Simulation summary

Task: estimate the r2SCAN on r2SCAN+rVV10 geometries result for a surface N atom (bonded to H and Si, and to Si of the adsorbate; donating an H bond to N; level with the adsorbate-free surface's top heavy atom) beside the adsorbed product of the step N-H* + N-SiH3* → (N)2SiH2* + H2 (earlier: SiH3(NiPr2) binds at N-H and loses NiPr2 as HNiPr2) on β-Si₃N₄(0001) termination carrying 6.0 NH₂ + 6.0 NH per nm² (adsorbate coverage of 0.67 per nm²) (remark: the product may have lower forms).
Answer: ground-state q_Bader(N) -2.00 e and Q_Bader of N (final state, incl. core-hole charge) -1.58 e

Task: estimate the r2SCAN+rVV10//rev-vdW-DF2 result for CH2C(O)CHC(CH)O adsorbed on Rh(111) precovered with 6.0 CO per nm² (1.01 nm² cell) (remark: the same calculation in rev-vdW-DF2 missed its lab check on clean surfaces; the slab's lower magnetic state isn't used).
Answer: ΔEf (vs. CH₄(g), H₂O(g), H₂(g)) 6.37 eV and ΔΔE_ads vs. clean surface (positive = weaker binding) 0.34 eV

Q: What does LDA on r2SCAN+rVV10 geometries give for an orthorhombic (Pca2_1) Hf₀.₅Zr₀.₅O₂(001) ferroelectric capacitor with W(110) electrodes at zero bias (8 cation planes thick, ordered alloy, bcc W strained to fit the film, abrupt single-domain model, polarization counted from cubic fluorite, polarized from bottom to top, with one O moved from the film's outermost layer into the electrode at the bottom interface, one per 79 Å², neutral cell) (remark: not checked against measurements; the moved atom left the layer that it was put in; an unfinished lab check has two electrodes in the wrong order)?
A: The film-to-electrode O transfer energy ΔE is 3.27 eV.

Task: estimate the r2SCAN result for tetragonal (P42/nmc) Hf0.5Zr0.5O2 with Gd on 6.25% of the cation sites, Ge on 3.12% of the cation sites and compensating vacancies on 1.56% of the O sites (stress-free, one quasi-random Zr15Hf14Gd2GeO63 cell) (remark: the same calculation in r2SCAN+rVV10 missed its lab check).
Answer: energy above the polar orthorhombic phase (Pca2_1) -6.4 meV per formula unit

Q: What does HISS give for an Ga3≡N• dangling bond near the Al₂O₃/Al₀.₂₅Ga₀.₇₅N(0001) interface (1.0 Å into the Al0.25Ga0.75N from interface 2, the N face, (000-1), of Al0.25Ga0.75N against Al2O3, total charge 0, reaction: N• + H2 → N-H + H) (remark: one path at one site in one model; a doubtful saddle; no saddle lies above both ends; not checked against measurements)?
A: The ΔETS vs. DB⁰ + H₂(g) is 0.52 eV.

Task: estimate the HSE06 result for oxygen vacancy (V_O) in amorphous indium gallium oxide with In:Ga = 2:1 (EF at the CBM, referenced to ½O₂) (remark: a learned potential made the glass; not checked against measurements).
Answer: root-mean-square deviation of the formation energy from its site average, charge +2 0.66 eV

Q: What does HSE06-D3(BJ)//r2SCAN+rVV10 give for the etch step (*Ge)(*GeH)(*Si)Si(OH) + H2O(g) → (*Ge)(*GeH)Si(OH)2 + *SiH (H2O breaking the Si-Si back bond) on (2×1) Si₀.₅Ge₀.₅(100) with one hydrogen atom chemisorbed on each atom of the surface dimers (reactant geometry at Si: r(Si–O) = 1.66, r(Si–Si) = 2.36, r(Si–Ge) = 2.40 and 2.47 Å, scissile bond 2.36 Å, A_cell = 1.22 nm²) (remark: its k-points omit Γ, so the gap may be too wide; one random arrangement of the alloy)?
A: The theoretical initial thin-slab band gap including surface states is 2.02 eV, the vacuum-aligned HOMO level of the starting slab is -5.13 eV, the lowest unoccupied level of the slab relative to the vacuum level before reaction is -3.11 eV, the theoretical electronic gap of the thin slab model at the TS geometry, counting surface states is 1.86 eV and the theoretical bandgap of the thin slab with surface states in the adsorbed-product configuration is 2.15 eV.

Q: What does r2SCAN+rVV10 give for one HCl molecule in sp²-bonded amorphous BN (site of lowest insertion energy in one supercell, nearest atom of the unperturbed glass 2.97 Å from its center, tightest contact H–N 2.17 Å) (remark: not checked against measurements; the glass is a bond-switching model; for the intact gas, which may also react with the glass)?
A: The solution energy E_sol (gas-phase reference, negative = bound) is -0.43 eV and the vibrational zero-point contribution to the solution energy E_sol is 0.05 eV.

Task: estimate the HSE06 result for the complex formed by a vacancy on the O sublattice and H in an interstitial position in zirconium(IV) silicate in I4₁/amd (most stable geometry for each charge state) (remark: not checked against measurements).
Answer: formation energy relative to the unstrained crystal at -1.5% hydrostatic volume strain, charge -1, Fermi energy at the valence band edge -32 meV, formation energy relative to the unstrained crystal at +1.5% hydrostatic volume strain, charge -1, Fermi energy at the valence band edge 12 meV, formation enthalpy change of the defect in charge state -1 with -2% equibiaxial strain in the (001) plane, Fermi energy at the valence-band edge -211 meV, formation enthalpy change of the defect in charge state -1 with +2% equibiaxial strain in the (001) plane, Fermi energy at the valence-band edge 53 meV, strain-induced shift in formation energy for the lowest-energy defect orientation, uniaxial stress along [100], -1% strain, q = -1, EF = E_VBM -94 meV and strain-induced shift in formation energy for the lowest-energy defect orientation, uniaxial stress along [100], +1% strain, q = -1, EF = E_VBM -28 meV

Q: What does CCSD(T)//ωB97X-D3(BJ) give for gaseous AlH(OH)2 (name: hydridodihydroxoaluminium) (remark: not checked against measurements; the ion is at best metastable)?
A: The adiabatic electron affinity (AEA) is -0.05 eV and the vertical detachment energy (VDE) of the anion is 0.81 eV.

Q: What does r2SCAN+rVV10 give for tetragonal P42/nmc ZrO₂ with Gd substituting 6.25% of the cation sites and charge-compensating vacancies on 1.56% of the O sites (+2% biaxial strain relative to the polar phase's (001) plane, lowest-energy orientation for this phase, one Zr₃₀Gd₂O₆₃ SQS cell) (remark: this method missed its lab check; the tetragonal cell is distorted, and is tetragonal only on average)?
A: The ΔE relative to the polar Pca2_1 film is 6.3 meV per formula unit.

Q: What does HSE06 give for interstitial hydrogen in amorphous indium gallium zinc oxide (In:Ga:Zn = 2:1:2) (simulation cell of 161 atoms, sample ID 1) (remark: a learned potential made the glass; not checked against measurements; the RPA puts such levels lower in energy)?
A: The position of the (+1/-1) defect level below the bottom of the conduction band (energetically most favourable site for each charge, hydride centres only at -1) is -1.08 eV.

Task: estimate the r2SCAN+rVV10 result for MoF6 adsorbed on amorphous InGaZnO4 with 6.9 OH per nm² (coverage 0.86 per nm², intact) (remark: not checked against measurements; one small patch, and a learned potential made the glass; the surface is metastable, as it has a lower form; at best metastable, as a reacted form is lower in r2SCAN+rVV10; a bond of the surface opens).
Answer: adsorption energy (negative if bound) -2.34 eV

Task: estimate the r2SCAN+rVV10 result for the 180° domain wall on (11-20) in wurtzite GaN (the armchair inversion boundary, at -2% biaxial strain across the polar axis) (remark: not checked against measurements; small changes of the gap are unreliable).
Answer: theoretical band gap Eg (of a single domain, on the supercell's k-mesh) 2.44 eV, theoretical band gap Eg (with the walls, on the supercell's k-mesh) 2.52 eV, valence-band edge shift with respect to the single domain -0.02 eV and conduction band offset relative to a single domain 0.06 eV

Task: estimate the ωB97M-V//r2SCAN+rVV10 result for the reaction O-Hf(NEtMe)3* + NH3 → O-Hf(NH2)(NEtMe)2* + HNEtMe (co-reactant's ligand exchange; following O-H* + Hf(NEtMe)4 → O-Hf(NEtMe)3* + HNEtMe; the grafted Hf is bonded to one O and one OH of the surface) on α-cristobalite SiO₂(101) surface with a single-silanol density of 4.9 nm⁻² (1.63 nm² surface cell) (remark: not checked against measurements).
Answer: binding energy before reaction (negative if bound) -0.72 eV and overall reaction energy at the best site found, separated reactants to separated products -0.03 eV

Task: estimate the PBEsol result for the aluminum adatom on the aluminum-terminated (11-1) face of CuAl (C2/m) (lowest-energy (1×1) reconstruction found, cell with β = 125°) (remark: the same calculation in r2SCAN missed its lab check on pure metals' adatoms; a lower path may exist; another, rearranged cut of this plane is lower; this form of the face wouldn't be stable in equilibrium).
Answer: hopping barrier across [1-10] 0.91 eV